Simulation summary

| Compound | Symmetry | Method | Result |
|---|---|---|---|
| BaSr2Ni | Cmcm | r2SCAN+rVV10 | PDOS(E_F) of barium 5d orbitals per eV per atom of Ba 0.64; PDOS(E_F) of strontium 4d orbitals per eV per atom of Sr 0.44; PDOS(E_F) of nickel 3d orbitals per eV per atom of Ni 0.18 |
| Ti2NbSi | Cmcm | r²SCAN | PDOS(E_F) of titanium 3d orbitals per eV per atom of Ti 0.88; PDOS(E_F) of niobium 4d orbitals per eV per atom of Nb 0.63; PDOS(E_F) of silicon 3p orbitals per eV per atom of Si 0.096 |
| Y4Bi3Sb | P2/c | r2SCAN+rVV10 | PDOS(E_F) of yttrium 4d orbitals per eV per atom of Y 0.14; PDOS(E_F) of bismuth 6s orbitals per eV per atom of Bi 0.00; PDOS(E_F) of bismuth 6p orbitals per eV per atom of Bi 0.083; PDOS(E_F) of antimony 5s orbitals per eV per atom of Sb 0.00; PDOS(E_F) of antimony 5p orbitals per eV per atom of Sb 0.069 |
| HfV2Pd9 | I4/mmm | r²SCAN | PDOS(E_F) of hafnium 5d orbitals per eV per atom of Hf 0.35; PDOS(E_F) of vanadium 3d orbitals per eV per atom of V 0.75; PDOS(E_F) of palladium 4d orbitals per eV per atom of Pd 0.17 |
| Cu3Sb | Fm-3m | r²SCAN | PDOS(E_F) of copper 3d orbitals per eV per atom of Cu 0.081; PDOS(E_F) of antimony 5s orbitals per eV per atom of Sb 0.068; PDOS(E_F) of antimony 5p orbitals per eV per atom of Sb 0.31 |
| CaIr6In6 | Immm | r²SCAN | PDOS(E_F) of calcium 3d orbitals per eV per atom of Ca 0.34; PDOS(E_F) of iridium 5d orbitals per eV per atom of Ir 1.03; PDOS(E_F) of indium 5s orbitals per eV per atom of In 0.093; PDOS(E_F) of indium 5p orbitals per eV per atom of In 0.32 |
| Sc2WMn3 | C2/m | r²SCAN | PDOS(E_F) of scandium 3d orbitals per eV per atom of Sc 0.87; PDOS(E_F) of tungsten 5d orbitals per eV per atom of W 0.67; PDOS(E_F) of manganese 3d orbitals per eV per atom of Mn 0.71 |
| Sr2IrAl3 | P63/mmc | r²SCAN | PDOS(E_F) of strontium 4d orbitals per eV per atom of Sr 0.41; PDOS(E_F) of iridium 5d orbitals per eV per atom of Ir 0.49; PDOS(E_F) of aluminum 3p orbitals per eV per atom of Al 0.48 |
| LaPdSn | P-62m | r²SCAN | PDOS(E_F) of lanthanum 5d orbitals per eV per atom of La 0.31; PDOS(E_F) of lanthanum 4f orbitals per eV per atom of La 0.031; PDOS(E_F) of palladium 4d orbitals per eV per atom of Pd 0.092; PDOS(E_F) of tin 5s orbitals per eV per atom of Sn 0.027; PDOS(E_F) of tin 5p orbitals per eV per atom of Sn 0.16 |
| Sr2Cu2Zn15 | R-3m | r²SCAN | PDOS(E_F) of strontium 4d orbitals per eV per atom of Sr 0.82; PDOS(E_F) of copper 3d orbitals per eV per atom of Cu 0.085; PDOS(E_F) of zinc 3d orbitals per eV per atom of Zn 0.008 |
| La6NiSb2 | P-62m | r2SCAN+rVV10 | PDOS(E_F) of lanthanum 5d orbitals per eV per atom of La 0.92; PDOS(E_F) of lanthanum 4f orbitals per eV per atom of La 0.092; PDOS(E_F) of nickel 3d orbitals per eV per atom of Ni 0.25; PDOS(E_F) of antimony 5s orbitals per eV per atom of Sb 0.016; PDOS(E_F) of antimony 5p orbitals per eV per atom of Sb 0.13 |
| NiIrCuGa | F-43m | r²SCAN | PDOS(E_F) of nickel 3d orbitals per eV per atom of Ni 0.66; PDOS(E_F) of iridium 5d orbitals per eV per atom of Ir 0.61; PDOS(E_F) of copper 3d orbitals per eV per atom of Cu 0.17; PDOS(E_F) of gallium 4s orbitals per eV per atom of Ga 0.019; PDOS(E_F) of gallium 4p orbitals per eV per atom of Ga 0.10 |
| Ca2Pt4Zn5 | Fmmm | r²SCAN | PDOS(E_F) of calcium 3d orbitals per eV per atom of Ca 0.23; PDOS(E_F) of platinum 5d orbitals per eV per atom of Pt 0.11; PDOS(E_F) of zinc 3d orbitals per eV per atom of Zn 0.008 |
| Y3Ni2Ge4 | C2/m | r²SCAN | PDOS(E_F) of yttrium 4d orbitals per eV per atom of Y 0.43; PDOS(E_F) of nickel 3d orbitals per eV per atom of Ni 0.48; PDOS(E_F) of germanium 4s orbitals per eV per atom of Ge 0.015; PDOS(E_F) of germanium 4p orbitals per eV per atom of Ge 0.23 |
| CoNi2Sb6 | P-31m | r²SCAN | PDOS(E_F) of cobalt 3d orbitals per eV per atom of Co 0.25; PDOS(E_F) of nickel 3d orbitals per eV per atom of Ni 0.17; PDOS(E_F) of antimony 5s orbitals per eV per atom of Sb 0.019; PDOS(E_F) of antimony 5p orbitals per eV per atom of Sb 0.28 |
| Y3RhPt2ZnIn2 | Amm2 | r²SCAN | PDOS(E_F) of yttrium 4d orbitals per eV per atom of Y 0.91; PDOS(E_F) of rhodium 4d orbitals per eV per atom of Rh 0.53; PDOS(E_F) of platinum 5d orbitals per eV per atom of Pt 0.18; PDOS(E_F) of zinc 3d orbitals per eV per atom of Zn 0.011; PDOS(E_F) of indium 5s orbitals per eV per atom of In 0.045; PDOS(E_F) of indium 5p orbitals per eV per atom of In 0.64 |
| TmNi2Ge2 | I4/mmm | r²SCAN | PDOS(E_F) of thulium 5d orbitals per eV per atom of Tm 0.64; PDOS(E_F) of nickel 3d orbitals per eV per atom of Ni 0.75; PDOS(E_F) of germanium 4s orbitals per eV per atom of Ge 0.038; PDOS(E_F) of germanium 4p orbitals per eV per atom of Ge 0.31 |
| La6RhIr2Pt | R3 | r²SCAN | PDOS(E_F) of lanthanum 5d orbitals per eV per atom of La 0.65; PDOS(E_F) of lanthanum 4f orbitals per eV per atom of La 0.072; PDOS(E_F) of rhodium 4d orbitals per eV per atom of Rh 0.16; PDOS(E_F) of iridium 5d orbitals per eV per atom of Ir 0.15; PDOS(E_F) of platinum 5d orbitals per eV per atom of Pt 0.093 |
| YPd3Cu2 | P6/mmm | r²SCAN | PDOS(E_F) of yttrium 4d orbitals per eV per atom of Y 0.55; PDOS(E_F) of palladium 4d orbitals per eV per atom of Pd 0.33; PDOS(E_F) of copper 3d orbitals per eV per atom of Cu 0.10 |
| MgPd7Au4 | P-1 | r²SCAN | PDOS(E_F) of palladium 4d orbitals per eV per atom of Pd 0.63; PDOS(E_F) of gold 5d orbitals per eV per atom of Au 0.14 |
| Cu3Au-type MnPd3 | - | r²SCAN | PDOS(E_F) of manganese 3d orbitals per eV per atom of Mn 0.17; PDOS(E_F) of palladium 4d orbitals per eV per atom of Pd 0.83 |
| Ta2Nb | P-3m1 | r²SCAN | PDOS(E_F) of tantalum 5d orbitals per eV per atom of Ta 1.01; PDOS(E_F) of niobium 4d orbitals per eV per atom of Nb 0.99 |
| ZrNb4S8 | P63/mmc | r²SCAN | PDOS(E_F) of zirconium 4d orbitals per eV per atom of Zr 0.40; PDOS(E_F) of niobium 4d orbitals per eV per atom of Nb 0.041; PDOS(E_F) of sulfur 3p orbitals per eV per atom of S 0.006 |
| Bi2SbSe3 | P-3m1 | r2SCAN+rVV10 | PDOS(E_F) of bismuth 6s orbitals per eV per atom of Bi 0.001; PDOS(E_F) of bismuth 6p orbitals per eV per atom of Bi 0.053; PDOS(E_F) of antimony 5s orbitals per eV per atom of Sb 0.010; PDOS(E_F) of antimony 5p orbitals per eV per atom of Sb 0.071; PDOS(E_F) of selenium 4p orbitals per eV per atom of Se 0.010 |
| Sc2B3C | Pmm2 | r²SCAN | PDOS(E_F) of scandium 3d orbitals per eV per atom of Sc 0.47; PDOS(E_F) of boron 2p orbitals per eV per atom of B 0.078; PDOS(E_F) of carbon 2p orbitals per eV per atom of C 0.058 |
| Ba8Rh3RuO16 | I4/mmm | r²SCAN | PDOS(E_F) of barium 5d orbitals per eV per atom of Ba 0.037; PDOS(E_F) of rhodium 4d orbitals per eV per atom of Rh 1.30; PDOS(E_F) of ruthenium 4d orbitals per eV per atom of Ru 0.24; PDOS(E_F) of oxygen 2p orbitals per eV per atom of O 0.20 |
| YScRh | P-62m | r²SCAN | PDOS(E_F) of yttrium 4d orbitals per eV per atom of Y 1.46; PDOS(E_F) of scandium 3d orbitals per eV per atom of Sc 1.22; PDOS(E_F) of rhodium 4d orbitals per eV per atom of Rh 0.34 |
| Ba8PdGa2 | C2/m | r2SCAN+rVV10 | PDOS(E_F) of barium 5d orbitals per eV per atom of Ba 0.54; PDOS(E_F) of palladium 4d orbitals per eV per atom of Pd 0.027; PDOS(E_F) of gallium 4s orbitals per eV per atom of Ga 0.026; PDOS(E_F) of gallium 4p orbitals per eV per atom of Ga 0.64 |
| La2Pt3Al5 | Ibam | r²SCAN | PDOS(E_F) of lanthanum 5d orbitals per eV per atom of La 0.74; PDOS(E_F) of lanthanum 4f orbitals per eV per atom of La 0.084; PDOS(E_F) of platinum 5d orbitals per eV per atom of Pt 0.27; PDOS(E_F) of aluminum 3p orbitals per eV per atom of Al 0.41 |
| Sr11Au4In9 | Cmmm | r²SCAN | PDOS(E_F) of strontium 4d orbitals per eV per atom of Sr 0.35; PDOS(E_F) of gold 5d orbitals per eV per atom of Au 0.031; PDOS(E_F) of indium 5s orbitals per eV per atom of In 0.024; PDOS(E_F) of indium 5p orbitals per eV per atom of In 0.47 |
| La2Pt3GaAl4 | P-4m2 | r²SCAN | PDOS(E_F) of lanthanum 5d orbitals per eV per atom of La 0.98; PDOS(E_F) of lanthanum 4f orbitals per eV per atom of La 0.095; PDOS(E_F) of platinum 5d orbitals per eV per atom of Pt 0.27; PDOS(E_F) of gallium 4s orbitals per eV per atom of Ga 0.042; PDOS(E_F) of gallium 4p orbitals per eV per atom of Ga 0.26; PDOS(E_F) of aluminum 3p orbitals per eV per atom of Al 0.58 |
| YbGa6 | P4/nbm | r²SCAN | PDOS(E_F) of ytterbium 5d orbitals per eV per atom of Yb 0.48; PDOS(E_F) of ytterbium 4f orbitals per eV per atom of Yb 0.58; PDOS(E_F) of gallium 4s orbitals per eV per atom of Ga 0.028; PDOS(E_F) of gallium 4p orbitals per eV per atom of Ga 0.16 |